amorphous form of InGaZnO4, O atom (bonded to 1 In, 1 Ga and 1 Zn; 3.28 Å from the defect) at an O vacancy holding one H (charge +1; as H on metal; the missing O was bonded to 1 In, 2 Ga and 1 Zn; nearest metals Ga at 1.9 Å, Zn at 2.1 Å, In at 2.3 Å, Ga at 2.5 Å and Ga at 2.9 Å) by HSE06 on r2SCAN geometries (remark: such values missed their lab check; a learned potential made the glass; the sign means little, as η is near 1) → quadrupole coupling C_Q of ¹⁷O 4.96 MHz
clean (100) surface of TiN, Br atom (bonded to Hf, and to Ti of the surface; one of 4 alike) of intact adsorbed HfBr4, surface coverage 0.86 nm⁻² by r2SCAN ΔSCF on r2SCAN+rVV10 geometries (remark: not checked against measurements) → core-level Br 3d5/2 binding-energy shift (relative to Br bonded to Hf in gaseous HfBr4, after adding the adsorbate-free surface's work function) -3.54 eV, initial-state part of the Br 3d5/2 shift (relative to Br bonded to Hf in gaseous HfBr4, after adding the adsorbate-free surface's work function) -1.49 eV, final-state (screening) part of the Br 3d5/2 shift (relative to Br bonded to Hf in gaseous HfBr4, after adding the adsorbate-free surface's work function) -2.05 eV
rs-AlN with 8.33 cation% Y, cell and ions relaxed to zero stress, single Al44Y4N48 SQS cell by HSE06 on r2SCAN+rVV10 geometries (remark: not checked against measurements) → highest filled level relative to the wurtzite phase's (aligned at the anions) 0.76 eV, lowest empty level relative to the wurtzite phase's (aligned at the anions) -0.07 eV
alpha-quartz silicon dioxide, Mg substitutional on Si next to an Al substitutional on Si (Mg_Si–Al_Si), in the q = -1 charge state by r²SCAN (remark: such values missed their lab check) → initial-state O 1s binding-energy shift from the perfect crystal (one atom 1.1 Å from the defect's centre) 0.84 eV, initial-state O 1s binding-energy shift from the perfect crystal (one atom 2.1 Å from the defect's centre) 1.35 eV, initial-state O 1s binding-energy shift from the perfect crystal (one atom 2.2 Å from the defect's centre) -1.47 eV, initial-state O 1s binding-energy shift from the perfect crystal (one atom 2.4 Å from the defect's centre, the lower in value of 2 sorts there) -2.78 eV, initial-state O 1s binding-energy shift from the perfect crystal (one atom 2.4 Å from the defect's centre, the higher in value of 2 sorts there) -1.79 eV, initial-state O 1s binding-energy shift from the perfect crystal (one atom 3.0 Å from the defect's centre) -1.74 eV